r2SCAN+rVV10 with HSE06 band edges predicts that the Ta (110)/1L-SnSe contact (remark: the sheet didn't stay whole; this method failed a lab check: a barrier's change between two contacts, against spectra) has a Φ_Bn of 0.736 eV and a Φ_Bp of 0.809 eV.
r2SCAN+rVV10 with HSE06 band edges gives the hexagonal TaSi2 (0001)/trigonal SiO2 (10-10) interface (remark: this method failed a lab check: a barrier's change between two metals on one substrate) a Φ_Bn of 3.50 eV and a Φ_Bp of 4.37 eV.
r2SCAN+rVV10 with HSE06 band edges gives the Cu (111)/1L-GaSe contact (remark: this method failed a lab check: a barrier's change between two contacts, against spectra) a Φ_Bn of 0.687 eV and a Φ_Bp of 2.30 eV.
r2SCAN+rVV10 with HSE06 band edges predicts that the body-centered cubic V (100)/cubic CaO (100) interface (remark: this method failed a lab check: a barrier's change between two metals on one substrate) has a Φ_Bn of 0.977 eV and a Φ_Bp of 4.33 eV.
r2SCAN+rVV10 with HSE06 band edges gives the Sc2O3 (110)–Ir (001) interface a Φ_Bn of 2.74 eV.
r2SCAN+rVV10 with HSE06 band edges gives the cubic ThN (111)/cubic PbF2 (111) interface (remark: this method failed a lab check: a barrier's change between two metals on one substrate) a Φ_Bn of 1.53 eV and a Φ_Bp of 3.89 eV.
r2SCAN+rVV10 with HSE06 band edges gives P21/c MoO2(100) on Fd-3m ZnGa2O4(111) (remark: this method failed a lab check: a barrier's change between two metals on one substrate) a Φ_Bn of 2.23 eV and a Φ_Bp of 2.19 eV.
r2SCAN+rVV10 with HSE06 band edges predicts that the ZnAl2O4 (001)–Ni (111) interface has a Φ_Bn of 2.44 eV.
r2SCAN+rVV10 with HSE06 band edges predicts that Fm-3m TiN(100) on Cmcm CaPtO3(010), fit 3 (remark: this method failed a lab check: a barrier's change between two metals on one substrate) has a Φ_Bn of 0.840 eV and a Φ_Bp of 2.27 eV.
r2SCAN with HSE06 band edges predicts that a LaSi2/SiGe (100) Schottky junction has a Φ_Bn of 0.955 eV and a Φ_Bp of 0.0796 eV.
r2SCAN+rVV10 with HSE06 band edges predicts that the SrF2 (111)–TiAl (101) interface has a Φ_Bn of 2.86 eV.
r2SCAN with HSE06 band edges predicts that a Gd/AlGaSb2 (001) Schottky junction (remark: this method failed a lab check: a barrier's change between two contacts on one III–V crystal; this method failed a lab check: a barrier's change between two nitrides or other such compounds on Si or Ge; 4f levels left out) has a Φ_Bn of 0.0182 eV and a Φ_Bp of 0.830 eV.
r2SCAN+rVV10 with HSE06 band edges predicts that Cmcm SrSn(111) on I4/mmm Bi2O2Se(101) (remark: this method failed a lab check: a barrier's change between two metals on one substrate) has a Φ_Bn of -0.597 eV and a Φ_Bp of 1.55 eV.
r2SCAN with HSE06 band edges predicts that a Ti3SiC2/AlAs (001) Schottky junction (remark: this method failed a lab check: a barrier's change between two contacts on one III–V crystal; this method failed a lab check: a barrier's change between two nitrides or other such compounds on Si or Ge) has a Φ_Bn of 0.687 eV and a Φ_Bp of 1.31 eV.
r2SCAN+rVV10 with HSE06 band edges gives the hexagonal Zr3Al3C5 (0001)/monoclinic Al2O3 (100) interface (remark: this method failed a lab check: a barrier's change between two metals on one substrate) a Φ_Bn of 0.753 eV and a Φ_Bp of 5.89 eV.
r2SCAN+rVV10 with HSE06 band edges predicts that the body-centered cubic Mo (100)/TiO2 (100) [P4_2/mnm] interface (remark: this method failed a lab check: a barrier's change between two metals on one substrate) has a Φ_Bn of 0.455 eV and a Φ_Bp of 2.92 eV.
r2SCAN+rVV10 with HSE06 band edges gives the rhombohedral Ni3S2 (01-12)/cubic GaAs (110) interface (remark: this method failed a lab check: a barrier's change between two metals on one substrate) a Φ_Bn of 0.748 eV and a Φ_Bp of 0.558 eV.
r2SCAN+rVV10 with HSE06 band edges predicts that Pnma Cr3C(010) on P21/c La2Si2O7(001) (remark: this method failed a lab check: a barrier's change between two metals on one substrate) has a Φ_Bn of 2.62 eV and a Φ_Bp of 4.33 eV.
r2SCAN+rVV10 with HSE06 band edges gives Pm-3m NiAl(111) on Fd-3m Ge(111), fit 2 (remark: this method failed a lab check: a barrier's change between two metals on one substrate) a Φ_Bn of 0.0793 eV and a Φ_Bp of 0.592 eV.
r2SCAN+rVV10 with HSE06 band edges predicts that Fm-3m Au(111) on R-3c AlF3(0001), fit 4 (remark: this method failed a lab check: a barrier's change between two metals on one substrate) has a Φ_Bn of 1.55 eV and a Φ_Bp of 9.19 eV.
r2SCAN with HSE06 band edges gives a Sc/Ge (110) Schottky junction a Φ_Bn of 0.469 eV and a Φ_Bp of 0.184 eV.
r2SCAN+rVV10 with HSE06 band edges predicts that the cubic FeNi3 (100)/vacancy-ordered double perovskite Cs2ZrCl6 (100) interface (remark: this method failed a lab check: a barrier's change between two metals on one substrate) has a Φ_Bn of 1.41 eV and a Φ_Bp of 3.52 eV.
r2SCAN+rVV10 with HSE06 band edges predicts that the hexagonal YCu5 (11-21)/olivine-type BeAl2O4 (010) interface (remark: this method failed a lab check: a barrier's change between two metals on one substrate) has a Φ_Bn of 3.28 eV and a Φ_Bp of 5.13 eV.
r2SCAN+rVV10 with HSE06 band edges gives the cubic YSb (100)/defect chalcopyrite ZnAl2Te4 (100) interface (remark: this method failed a lab check: a barrier's change between two metals on one substrate) a Φ_Bn of 0.172 eV and a Φ_Bp of 2.02 eV.
r2SCAN+rVV10 with HSE06 band edges predicts that the hexagonal Mg (10-10)/chalcopyrite CuBS2 (101) interface (remark: this method failed a lab check: a barrier's change between two metals on one substrate) has a Φ_Bn of 1.38 eV and a Φ_Bp of 1.35 eV.
r2SCAN+rVV10 with HSE06 band edges gives the hexagonal Ru (10-11)/monoclinic ZnSiO3 (110) interface, coincidence cell 3 (remark: this method failed a lab check: a barrier's change between two metals on one substrate) a Φ_Bn of 2.34 eV and a Φ_Bp of 3.21 eV.
r2SCAN+rVV10 with HSE06 band edges gives the Ca-terminated CaSnO3 (010)–Ni (001) interface a Φ_Bn of 0.628 eV.
r2SCAN with HSE06 band edges predicts that Ru2Si on Si(001), with segregated As (remark: this method failed a lab check: a barrier's change on adding atoms) has a Φ_Bn of 0.420 eV and a Φ_Bp of 0.699 eV.
r2SCAN+rVV10 with HSE06 band edges gives the MgWO4 (010)–Ni (001) interface a Φ_Bn of 0.731 eV.
r2SCAN+rVV10 with HSE06 band edges gives the LaScO3 (100)–RuAl (110) interface a Φ_Bn of 1.66 eV.
r2SCAN+rVV10 with HSE06 band edges predicts that the ZrSiS/1L-phosphorene contact (remark: this method failed a lab check: a barrier's change between two contacts, against spectra) has a Φ_Bn of 0.840 eV and a Φ_Bp of 0.678 eV.
r2SCAN+rVV10 with HSE06 band edges predicts that the Ta2O5 (100)–W (110) interface has a Φ_Bn of 1.24 eV. Experimentally, W on Ta2O5 has a Schottky barrier for electrons of 1.32 eV (assuming tunnelling mass 0.5 m0; PECVD film, thin WO2.9 layer at interface, Fowler-Nordheim tunnelling).